Calculated properties

4H-SiC [P63mc], S on C's site next to interstitial N; HSE06; magnetic moment (q = +1) 0 μB; magnetic moment (q = -1) 0 μB
orthorhombic zirconium phosphate tungstate, zirconium-on-tungsten antisite defect; r²SCAN with HSE06 band edges; E_ZPL (electron capture, initial charge -1) 3.18 eV; Franck–Condon relaxation energy on electron trapping by the -1 charge state 1.44 eV; avg. phonon energy (e⁻ capture at q = -1) 64 meV; lower-bound estimate of the Huang–Rhys parameter S for electron trapping in charge state -1 22.5; classical energy barrier to non-radiative electron capture by the defect in charge state -1 0.53 eV; emission peak energy for radiative electron capture in charge state -1 1.75 eV
rhombohedral Ag1 O2 Tl1 [R-3m, rhombohedral]; r²SCAN; Ag–O nearest-neighbor distance 2.07 angstrom; Tl–O nearest-neighbor distance 2.28 angstrom
AlTa2O6 [P42/mnm], (100) surface, ending in O over 2 O, from the bulk band edges; r²SCAN; ionization energy 4.7 eV